DFT results

Compound & Symmetry & Case & Functional & Theoretical band gap [eV] \\
\hline
orthorhombic NiPtGe$_2$ & #31 & -3% uniaxial strain along [010], other dimensions held & GGA-PBE & 0.0 \\